Formula  Symmetry  Case  Method  Remark  Result
AsS2  C2  -  HSE06+D3(BJ)  -  calculated band gap 2.36 eV
ZnAl2Se4  I-4  -  r2SCAN  -  formation energy -0.99 eV per atom
WAlO4  Cmmm  -  PBEsol  without LO-TO splitting  maximum zone-center phonon frequency (no LO-TO splitting) 869 1/cm
InGaAl₄P₂As₄  Cm, No. 8  -  r2SCAN  -  lowest q = 0 optical phonon frequency ν_opt (minus sign if imaginary) 70.32 1/cm; ⟨ε_∞⟩ 8.760; isotropically averaged refractive index n(λ → ∞) 2.960
In₂Al₃As₂Sb₃  R3m, No. 160  -  SevenNet-0 (machine-learned potential)  -  G_VRH 16.59 GPa; Hill-averaged Young's modulus 44.56 GPa; C11 68.98 GPa; C12 35.11 GPa; C13 34.87 GPa; C33 79.25 GPa
Sc₆CuAuIn₄  I4/mmm, No. 139  -  r2SCAN  -  formation energy -0.56 eV per atom
hcp zinc  P6₃/mmc, No. 194  started as hcp  LDA  -  bulk resistivity × MFP, basal plane 10.08 10⁻¹⁶ Ω m²; product of resistivity and electron mean free path along the c direction 7.697 10⁻¹⁶ Ω m²
strontium zinc oxide (SrZnO₂)  P4/mmm, No. 123  -  SevenNet-l3i5 (machine-learned potential)  -  formation energy -1.96 eV per atom
Sn2PtS3Se3  P3m1  at 2 GPa  GW (G₀W₀@HSE06)  -  calculated band gap 0.88 eV
Nb₃Pd  Pm-3n, No. 223  -  PET-OMat-S (machine-learned potential)  -  bulk modulus B_0 171 GPa
NbWMo₄  P-1, No. 2  -  HSE06  -  calculated band gap 0.00 eV
Rb₂LuGaCl₆  R-3, No. 148  -  PBEsol  -  electron effective mass 0.77 m0
3R-niobium disulphide  R3m, No. 160  +1% biaxial strain in the (0001) plane, other dimensions held  r2SCAN+D3(BJ)  -  DOS within ~0.2 eV of E_F 0.969 states/eV per atom; Fermi velocity averaged over the Fermi surface 2.073 10⁵ m/s; strain energy E_s 3.205 meV per atom; avg. in-plane stress (+ = tension) 2.485 GPa
Mg₆Se₅O  P31m, No. 157  -  PBEsol  -  S-wave velocity of the polycrystalline material 2.215 km/s; θ_D from elastic constants 261.4 K
Ag₂BiGaSe₄  I-4, No. 82  -  vdW-DF3-opt2  -  electron effective mass 0.39 m0
Gd₃CsNa₂S₆  C2/m, No. 12  -  r2SCAN  -  directionally averaged hole effective mass (harmonic mean) 0.545 m0; G_VRH 24.10 GPa; Hill-averaged Young's modulus 61.15 GPa; largest atomic spin magnetic moment 6.996 μB; isotropic Poisson ratio (VRH) 0.269; polycrystalline longitudinal sound velocity 4.153 km/s
CaTl₂Br₄  C2/m, No. 12  -  PBEsol  -  formation energy -1.45 eV per atom
Ag3Sn4  R-3m  -  r2SCAN  -  V/N 24.1 Å^3/atom
Rb₂Ag₂HfS₄  C222, No. 21  -  HSE06  -  calculated band gap 2.77 eV
CuZnScSe₃  Cm, No. 8  -  HSE06  -  electron effective mass 0.33 m0
In2GaNSb2  P3m1  -1.5% biaxial strain in the (11-20) plane  r2SCAN  doubtful: the average over energy may be far from the value at the Fermi level itself, and can even change the other way  DOS within ~0.2 eV of E_F 0.172 states/eV per atom
TaW₃Si₈  Pmmm, No. 47  -  r2SCAN  -  calculated band gap 0.00 eV
Cu2SnTe3  Imm2  at 3 GPa  r2SCAN  -  V/N 27.3 Å^3/atom
ZrAuIn  P6₃/mmc, No. 194  -  HISS  -  calculated band gap 0.00 eV
Sr2In2O5  I-42m  -  HLE16  -  ⟨ε_∞⟩ 3.376; isotropically averaged refractive index n(λ → ∞) 1.837; linear birefringence (e-ray index minus o-ray index) 0.026
AuAs  Cmcm, No. 63  -  PBEsol  without LO-TO splitting  maximum zone-center phonon frequency (no LO-TO splitting) 184 1/cm
SrCaW2O8  I-4  -  PBEsol  doubtful  directionally averaged hole effective mass (harmonic mean) 2.246 m0
Na₂MgZrTe₄  P2/m, No. 10  -  r2SCAN  -  volumetric mass density 4.790 g/cc; avg. NN distance r_NN 2.999 angstrom; unit cell dimension a 7.391 angstrom; b 4.233 angstrom; lattice parameter c 7.837 angstrom; conventional-cell β 108.2 deg
Ga₃SeS₂  P-1, No. 2  -  r2SCAN+D3(BJ)  -  formation energy -0.78 eV per atom
H₄SnNCl₃  R3, No. 146  -  r2SCAN  without LO-TO splitting  maximum zone-center phonon frequency (no LO-TO splitting) 3436 1/cm
CrAu5  Cmmm  -0.75% biaxial strain in the (001) plane  r2SCAN  -  calculated band gap 0.00 eV
Li4BaSr3P4  C2/m  -  LDA  -  bulk modulus B_0 50 GPa